At the r²SCAN+rVV10 level, the reaction O-H* + Hf(OtBu)4 → O-Hf(OtBu)3* + tBuOH (Hf(OtBu)4 = tetrakis(tert-butoxo)hafnium) at a full inhibitor layer of aniline (bound by aniline + OH* → C6H6N* + H2O; 4.2 per nm²) on amorphous HfO2 with 6.7 OH/nm² (supercell area of 1.19 nm²) (remark: a surface atom is drawn up, over an unknown barrier; an unconfirmed saddle; one patch of a glass that a learned potential made) shows a Bader partial charge on the reacting H atom in the transition-state structure of 0.64 e and a Bader partial charge on the reacting Hf atom in the transition-state structure of 2.66 e. At the r²SCAN+rVV10 level, the reaction nPrCOOH → C4H7O2* + H* (nPrCOOH = butanoic acid) on amorphous Al2O3 with 7.2 OH per nm² (1.11 nm² cell) (remark: one patch of a glass that a learned potential made; the slab has a lower form) shows a Bader partial charge on the reacting H atom in the transition-state structure of 0.65 e. According to r²SCAN+rVV10, the reaction C5H13O3Si* + H2O → C5H14O3Si + OH* at a full inhibitor layer of trimethoxy(propyl)silane (bound by Si(nPr)(OMe)3 + H* → SiC5H13O2* + CH4O; 2.0 per nm²) on amorphous TiO2 with 4.1 OH/nm² (supercell area of 1.46 nm²) (remark: one patch of a glass that a learned potential made; the reference surface relaxed to a lower form) has a Bader partial charge on the reacting H atom in the transition-state structure of 0.63 e. According to r²SCAN+rVV10, the reaction O-H* + RuO4 → O-RuO3(OH)* at a full inhibitor layer of pivalic acid (bound by tBuCOOH + OH* → C5H9O2* + H2O; 2.8 per nm²), less one molecule per cell, on amorphous SiO2 with 4.1 OH/nm² (supercell area of 1.45 nm²) (remark: one patch of a glass that a learned potential made; the slab has a lower form) has a Bader partial charge on the reacting H atom in the transition-state structure of 0.65 e and a Bader partial charge on the reacting Ru atom in the transition-state structure of 2.43 e.